r²SCAN predicts that TaMgLaCaO6(010) (space group Pc) has a VBM depth below vacuum of 6.38 eV.
r2SCAN+rVV10 gives the (110) surface of Ga2GeS (space group I-42d) a VBM depth below vacuum of 5.13 eV.
r²SCAN predicts that Ti2Cs2O5(001) (space group C2/m) has a VBM depth below vacuum of 4.65 eV.
r2SCAN+rVV10 gives LaTlTe2(0001) (space group R-3m) a VBM depth below vacuum of 4.33 eV.
r2SCAN+rVV10 predicts that scheelite ZrGeO4(001) has a VBM depth below vacuum of 7.85 eV.
r²SCAN predicts that the (001) surface of Bi2Te2O5(TeO3)2 (space group P21/c) has a VBM depth below vacuum of 5.60 eV.
r2SCAN+D4 predicts that As2SO6(001) (space group P21212) has a VBM depth below vacuum of 7.42 eV.
r²SCAN predicts that the (10-11) surface of BaRu2O6 (space group P-31m) has a VBM depth below vacuum of 5.38 eV.
r²SCAN predicts that Tl2Li2GeTe4(010) (space group Ibam) has a VBM depth below vacuum of 5.42 eV.
r2SCAN+rVV10 predicts that the (100) surface of TeSe2 (space group C2) has a VBM depth below vacuum of 5.29 eV.
r²SCAN gives In5La3O12(010) (space group Pm) a VBM depth below vacuum of 5.07 eV.
r²SCAN predicts that Nb3ScO9(10-2) (space group P21/m) has a VBM depth below vacuum of 7.18 eV.
r²SCAN gives TaLiSiO5(11-1) (space group P21/c) a VBM depth below vacuum of 6.26 eV.
r²SCAN predicts that Ba3GeO(100) (space group Pnma) has a VBM depth below vacuum of 1.70 eV.
r²SCAN gives the (101) surface of RbIn3S5 (space group P2/m) a VBM depth below vacuum of 4.62 eV.
r2SCAN+rVV10 gives ScRbF4(010) (space group Cmcm) a VBM depth below vacuum of 7.30 eV.
r2SCAN+rVV10 gives the (110) surface of Bi3SiS6 (space group Cmc21) a VBM depth below vacuum of 5.40 eV.
r2SCAN+rVV10 gives ZnMgS2(112) (space group P-4m2) a VBM depth below vacuum of 6.50 eV.
r2SCAN+rVV10 predicts that the (010) surface of Hg3TeSe2 (space group Cc) has a VBM depth below vacuum of 5.30 eV.
r²SCAN predicts that the (110) surface of zinc-blende MgSe (space group F-43m) has a VBM depth below vacuum of 6.45 eV.
r2SCAN+rVV10 gives Cd2HgTe3(110) (space group Cmc21) a VBM depth below vacuum of 5.47 eV.
r2SCAN+D4 predicts that Sb4O5I2(100) (space group P21/c) has a VBM depth below vacuum of 6.41 eV.
r2SCAN+rVV10 predicts that Y6TeO12(0001) (space group R-3) has a VBM depth below vacuum of 6.29 eV.
r²SCAN predicts that SnMg2SiN4(102) (space group I-42m) has a VBM depth below vacuum of 5.09 eV.